Task: estimate the HSE06 hybrid DFT result for Cu₂SnSe₂Te in Imm2, no. 44 (remark: doubtful: it includes the strain energy of another functional's geometry).
Answer: E_f -0.34 eV/atom

Q: What does r2SCAN+rVV10 give for V₂MoTe₆ in P1̄, no. 2 (remark: doubtful)?
A: The E_f is -0.35 eV/atom.

Q: What does MACE-MPA-0 (machine-learned potential) give for Ti₃MoIr₂ in P3̄m1, no. 164?
A: The E_f is -0.74 eV/atom.

Task: estimate the BEEF-vdW result for BaSrMg₅Cd₅ in Pmmm, no. 47 (remark: doubtful: it includes the strain energy of another functional's geometry).
Answer: E_f -0.19 eV/atom

Task: estimate the DFT-LDA result for Ge₆Se₅Te in C2/m, no. 12 (remark: doubtful: it includes the strain energy of another functional's geometry).
Answer: E_f -0.22 eV/atom

Task: estimate the WC result for Cd₂PbSe₂Te in P3m1, no. 156 (remark: doubtful: it includes the strain energy of another functional's geometry).
Answer: E_f -0.32 eV/atom

Task: estimate the HSE06 hybrid DFT result for Cu₆PNbS₈ in P4̄m2, no. 115.
Answer: E_f -0.51 eV/atom

Q: What does DFT-LDA give for Y₂ScIrIn₃Sn₂ in Amm2, no. 38 (remark: doubtful: it includes the strain energy of another functional's geometry)?
A: The E_f is -0.66 eV/atom.

Task: estimate the r2SCAN meta-GGA result for SbPTe in P4/nmm, no. 129 (remark: doubtful: it includes the strain energy of another functional's geometry).
Answer: E_f 0.34 eV/atom

Q: What does rev-vdW-DF2 give for Ta₃Al₄ in Immm, no. 71 (remark: doubtful: it includes the strain energy of another functional's geometry)?
A: The E_f is -0.16 eV/atom.

Task: estimate the PET-OMat-S (machine-learned potential) result for Co₈Ag in I4/mmm, no. 139.
Answer: E_f 0.22 eV/atom

Task: estimate the r2SCAN+D3(BJ)-ATM result for C₁₀H₆As₄Te₄ in Fmmm, no. 69.
Answer: E_f 0.42 eV/atom

Q: What does RPA@r2SCAN give for TiCoAgAl in I4̄m2, no. 119?
A: The E_f is 0.00 eV/atom.

Task: estimate the DFT (PBEsol) result for UAgSn in P6₃/mmc, no. 194.
Answer: E_f 0.01 eV/atom

Q: What does r2SCAN meta-GGA give for Pd₇Sn in Fm3̄m, no. 225?
A: The E_f is -0.27 eV/atom.

Task: estimate the RPA@r2SCAN result for VAu₂ in C2/m, no. 12.
Answer: E_f -0.04 eV/atom